Simulation summary

Na3BiO4 in P2/c
functional: r²SCAN + spin-orbit coupling
spin splitting of the valence band: 0.00 meV
valence-band linear Rashba/Dresselhaus spin-splitting coefficient: 0.00 eV Å
conduction band spin-splitting energy: 0.00 meV
conduction-band spin-splitting constant α: 0.00 eV Å

lanthanum palladium tin phosphide La2Pd2SnP in P-6m2
functional: r²SCAN
CIELAB lightness: 71
colour parameter a*: 0.00
b*: 3
C*: 3

CuAsTe in C2/m
functional: r²SCAN
density of states at the Fermi level with spin-orbit coupling: 0.35 per eV per atom

intermetallic Ti2FeAl in P4/mmm
functional: r²SCAN
bare intraband plasma frequency ħω_p: 3.47 eV
minimum unscreened ħω_p over polarizations: 2.64 eV
lowest plasmon excitation energy: 16.57 eV
total solar absorptance of an opaque surface: 44 %
T_vis of a 10 nm film: 18 %
spectral width of the hyperbolic regime: 0.00 eV

BaMnPdAs2 in I-4m2
functional: r²SCAN
net magnetic moment μ: 0.00 Bohr magnetons per atom

K3Ac2PuS6 in C2/m
functional: r²SCAN+rVV10
heat of formation: -2.11 eV/atom

intermetallic Mg3TiPt4 in P4/mmm
functional: r²SCAN
interband ε_2 at 0.5 eV: 58
interband ε_2 at 0.75 eV: 52
interband ε_2 at 1 eV: 51
interband ε_2 at 1.25 eV: 37
interband ε_2 at 1.5 eV: 24
interband ε_2 at 2 eV: 16

scandium tungsten zinc carbide Sc4W2Zn3C3 in C2/c
functional: r²SCAN
mean Bader charge on scandium atoms: 1.61 e
mean Bader charge on tungsten atoms: 0.84 e
mean Bader charge on zinc atoms: -0.81 e
mean Bader charge on carbon atoms: -1.89 e

Cu2MnGeS4 in Pmn21
functional: r²SCAN
log-log slope of magnetic moment versus volume: 0.09
bulk modulus: 77.1 GPa

scandium hydride Sc2H in Pna21
functional: r²SCAN
cell volume per atom: 17.2 A^3/atom

intermetallic Y11Ni4In9 in Cmmm
functional: r²SCAN
occupation n_5p per In atom: 2.3
occupied In 5p band center relative to the Fermi level: -2.22 eV

Ti3TaSe8 in R-3m
functional: r²SCAN+rVV10
mean Bader charge on titanium atoms: 1.68 e
mean Bader charge on tantalum atoms: 1.85 e
mean Bader charge on selenium atoms: -0.86 e